Q: What does transition-state theory on rev-vdW-DF2//r2SCAN+rVV10 give for MoOF4 adsorbed on AlN(0001) with a mixed 3:1 NH2:NH3 termination, one group on every top Al atom (1.00 nm² surface unit cell) (remark: not checked against measurements; includes a surface proton's move; the polar slab has an unscreened field)?
A: The Arrhenius desorption activation energy of the intact molecule at 250 °C is 0.80 eV, the log10 k_des (k_des in s⁻¹) for desorption of the intact molecule at 150 °C is 8.9, the log10 k_des (k_des in s⁻¹) for desorption of the intact molecule at 250 °C is 10.8, the log10 k_des (k_des in s⁻¹) for desorption of the intact molecule at 350 °C is 12.0 and the log10 k_des (k_des in s⁻¹) for desorption of the intact molecule at 450 °C is 12.9.

Task: estimate the DFT-r2SCAN result for the recoil ejection of Cl from the surface of bare p(2×2) buckled-dimer (100) surface of silicon modified by adding 1.7 HCl per square nanometer (PKA: outermost Cl with 1 Cl–Si bond to the surface, direction: outward normal, cell: 1.18 nm², temperature: 0 K).
Answer: initial length of the Cl–Si bond to the surface 2.07 Å and Bader charge on the kicked Cl atom before the kick -0.75 e

Q: What does r2SCAN+rVV10 give for polar orthorhombic (Pca21) ZrO2 with Ga on 12.5% of the cation sites and F on 6.25% of the anion sites (stress-free, one quasi-random Zr28Ga4O60F4 cell, single domain, axis 1 the long one and 3 along the polarization as counted from fluorite) (remark: not checked against measurements)?
A: The second-order elastic constant C11 is 296 GPa, the second-order elastic constant C22 is 355 GPa, the second-order elastic constant C33 is 370 GPa, the second-order elastic constant C23 is 128 GPa, the second-order elastic constant C13 is 88 GPa and the second-order elastic constant C12 is 112 GPa.

Q: What does PBE0-D3(BJ)/SMD//B3LYP-D4 give for the aqueous cleavage of the Si-O bond of Si(OSi(OH)3)2(OH)-OSi(OH)3 (a cluster model of SiO2) by F⁻ (1 M etchant, 3 more waters treated explicitly, associative channel) (remark: this method missed its lab check)?
A: The Gibbs free energy of the reactant complex relative to the separated reactants at 25 °C is -13.4 kJ mol⁻¹, the activation free energy from the separated reactants to the first transition state (Si–F bond formation) at 25 °C is 35.1 kJ mol⁻¹, the relative Gibbs energy of the intermediate adduct (25 °C, separated reactants taken as zero) is 26.3 kJ mol⁻¹, the Gibbs energy at 25 °C of the second transition state, where the silicon–oxygen bond breaks, referenced to infinitely separated reactants is 53.5 kJ mol⁻¹ and the ΔG_PC relative to isolated reactants (T = 25 °C) is 10.5 kJ mol⁻¹.

Task: estimate the CCSD(T)//ωB97X-D3(BJ) result for the gas-phase dissociative ionization e⁻ + BMe2(OEt) → BMe2⁺ + OEt + 2 e⁻ (remark: not checked against measurements; a structure keeps a stray imaginary mode).
Answer: reaction threshold energy from thermochemistry at 0 K 11.97 eV

Task: estimate the PBEsol ΔSCF on HSE06 geometries result for the mean line of the regular O atoms inside the amorphous SiO2 in a stack of monoclinic ZrO2(001) slab supported on non-crystalline SiO2 (remark: one small model of the interface; includes this model's interface dipole).
Answer: shift in the oxygen 1s binding energy from its average in the interior of the monoclinic ZrO2 1.99 eV

Q: What does transition-state theory with Eckart tunneling on ωB97M-V//ωB97X-D3(BJ) give for the gas-phase reaction Al(CH3CH(CH3)O)(CH3)2 + SiH(NH2)3 → AlH(CH3CH(CH3)O)(CH3) + Si(CH3)(NH2)3 (second reactant: a molecular model of a hydride on nitride; surface modeled: silicon nitride) (remark: not checked against measurements; the pair has a much lower bound form, so the molecule may stay on the site instead; another of the model's groups binds in the highest saddle, which may lie too low)?
A: The log10 of the high-pressure-limit rate constant (cm³ molecule⁻¹ s⁻¹) at 100 °C is -24.1, the log10 of the high-pressure-limit rate constant (cm³ molecule⁻¹ s⁻¹) at 200 °C is -22.8, the log10 of the high-pressure-limit rate constant (cm³ molecule⁻¹ s⁻¹) at 300 °C is -21.9 and the log10 of the high-pressure-limit rate constant (cm³ molecule⁻¹ s⁻¹) at 400 °C is -21.3.

Task: estimate the rev-vdW-DF2 result for cyclo[C(CHCH3)CHCHCHCHCH] adsorbed on Ru(0001) precovered with 2.0 CN per nm² (1.02 nm² surface supercell).
Answer: net Bader charge of the adsorbate -0.32 e, work function change upon adsorption, ΔΦ -1.12 eV and highest-frequency harmonic mode of the adsorbate 3075 cm-1

Q: What does r2SCAN+rVV10 give for wurtzite GaN containing 25 at.% yttrium relative to total cations (zero stress, one Ga36Y12N48 special quasirandom structure (SQS)) (remark: not checked against measurements)?
A: The electromechanical coupling coefficient k_t² is 8.3 %.

Task: estimate the ωB97M-V//ωB97X-D3(BJ) result for the gas-phase dissociation TiClBr⁻ → TiCl + Br⁻ (remark: not checked against measurements; a ground state's spin is unsure; the ion may have a lower form).
Answer: D(0 K) 2.38 eV

Task: estimate the r2SCAN+rVV10//rev-vdW-DF2 result for the (101) surface of Mo5Si3 in I4/mcm (outer planes as cut: Mo/Si/Mo/MoSi at depths of 0.0/0.4/0.6/0.8 Å, axes: 9.7 × 9.7 × 4.9 Å) (remark: not checked against measurements).
Answer: work function Φ 4.5 eV

Q: What does TASK give for an N dangling bond (backed by three Ga) near the interface of Al2SiO5 on GaN(0001) (interface 2 (Al2SiO5 on N-polar GaN(000-1)), 1.2 Å into the GaN) (remark: one site in one model; shallow levels aren't counted)?
A: The energetically favoured charge state with E_F at the top of the GaN valence band is 1 e and the equilibrium charge state with E_F at the conduction band edge of GaN is -1 e.

Task: estimate the scalar-relativistic PBE0 result for an isolated pair of neutral Si and Re atoms (lowest electronic state found, head-on collision, by centre-of-mass energy) (remark: not checked against measurements; lacks spin-orbit coupling, which matters here).
Answer: distance of closest approach at 1 eV 1.715 Å, distance of closest approach at 3 eV 1.651 Å, distance of closest approach at 10 eV 1.505 Å, distance of closest approach at 30 eV 1.300 Å and distance of closest approach at 100 eV 1.033 Å

Task: estimate the r2SCAN+rVV10 result for a free-standing (001) slab of tetragonal (P42/nmc) HfO2 with 6 cation layers (clean slab, indexed to a 3.6 × 3.6 × 5.2 Å bulk cell) (remark: not checked against measurements).
Answer: layer-averaged cation Bader charge (cation layer 1 from the surface, mean of top and bottom) 2.59 e, layer-averaged cation Bader charge (cation layer 2 from the surface, mean of top and bottom) 2.65 e and layer-averaged cation Bader charge (cation layer 3 from the surface, mean of top and bottom) 2.66 e

Task: estimate the DFT-HSE06 result for interstitial O in amorphous In-Ga-Zn oxide (In:Ga:Zn = 2:3:1) (at a site where it rests at charge 0 as a peroxide ion, with O bonded to Ga at 2.11 Å, In at 2.20 Å, In at 2.54 Å, and O bonded to Ga at 2.16 Å, In at 2.17 Å, In at 2.48 Å) (remark: a learned potential made the glass; not checked against measurements, and a related check on crystals missed; one site in one model; includes a lasting rearrangement of the glass).
Answer: trap level E_t − E_v (0/2-) 1.60 eV

Task: estimate the RPBE//rev-vdW-DF2 result for the reaction SiI2N(CH3)2* → SiIN(CH3)2* + I* on Si-terminated hexagonal MoSi2(10-11) (remark: not checked against measurements; the surface itself rearranges).
Answer: reaction energy E_rxn, non-interacting separate adsorbates -0.82 eV

Q: What does r2SCAN+rVV10 give for the reaction MoO2Cl2 → MoO2Cl* + Cl* at a full inhibitor layer of 1,2,4-triazole (bound by triazole → C2H2N3* + ½ H2; 5.6 per nm²) on bare TiN(100) slab (1.78 nm² surface unit cell) (remark: not checked against measurements)?
A: The transition-state energy referenced to the reactants at infinite separation is 0.90 eV, the activation barrier from the adsorbed state is 1.88 eV, the inhibitor-induced shift in transition-state energy (inhibited minus uninhibited surface, each at its best site) is 4.85 eV and the E(adsorbed products) − E(separated reactants) is -0.44 eV.

Task: estimate the harmonic transition-state theory on RPBE//rev-vdW-DF2 result for the reaction cyclo[C(CCH)CCHCHCHCH]* → cyclo[C(C)CCHCHCHCH]* + CH* on Mo(110).
Answer: decadic logarithm of the forward rate coefficient in s⁻¹ at 200 °C 1.5, decadic logarithm of the forward rate coefficient in s⁻¹ at 300 °C 3.5, decadic logarithm of the forward rate coefficient in s⁻¹ at 400 °C 5.0 and 300 °C reverse rate constant per site at unit coverages, log10(k/s⁻¹) 2.4

Q: What does ωB97M-V//PBE0-D3(BJ) give for the gas-phase reaction MnCp(CO)2(thf) → MnCp(CO)(thf) + CO (thf: tetrahydrofuran) (remark: this method missed its lab check; unsure, as CCSD(T) disagrees; a ground state's spin is unsure)?
A: The bond-breaking enthalpy at 298 K is 125.6 kJ mol⁻¹, the Gibbs free energy of reaction at 298 K and 1 bar is 61 kJ mol⁻¹, the Gibbs free energy of reaction at 500 K and 1 bar is 18 kJ mol⁻¹ and the Gibbs free energy of reaction at 700 K and 1 bar is -25 kJ mol⁻¹.

Task: estimate the ωB97M-V//ωB97X-D3(BJ) result for gaseous HfHF2⁻ (singlet, anion of: difluorohydridohafnium).
Answer: singlet–triplet electronic energy gap (E_T − E_S) 0.58 eV

Q: What does r2SCAN+rVV10 give for a 2-atom tin cluster supported on hydroxylated α-Al2O3(0001) bearing 15.3 bridging OH per square nanometre (minimum-energy surface-parallel geometry)?
A: The d_min(Sn-Sn) in the cluster is 2.76 Å, the d_min to surface O is 2.33 Å, the q_B(cluster) is 0.06 e, the Hirshfeld net spin population N↑ − N↓ of the cluster is 0.0 μ_B and the adhesion energy of the cluster to the support, without cluster relaxation energy (positive = attractive) is 1.58 eV.

Task: estimate the DFT-r2SCAN result for the Σ75 (7-51)[11-2] symmetric tilt grain boundary in fcc Ir.
Answer: radius of the largest interstitial hole, to the nearest nucleus 2.11 Å

Task: estimate the B2GP-PLYP-D3(BJ)//ωB97X-D3(BJ) result for the gas-phase dissociative electron attachment e⁻ + SnEt → Sn⁻ + C2H5 (remark: not checked against measurements).
Answer: reaction threshold energy from thermochemistry at 0 K 0.91 eV

Task: estimate the DFT-r2SCAN result for V_O+2H near the interface of a-SiO2 on a-InGaZnO4 (model 2) (at a depth of 1.8 Å in amorphous SiO2 from interface 2) (remark: one site in one model; one charge is only metastable; the same calculation in HSE06 missed its lab check).
Answer: (+2/+1) charge transition level above the VBM of amorphous InGaZnO4 3.25 eV and (+2/0) charge transition level above the VBM of amorphous InGaZnO4 2.04 eV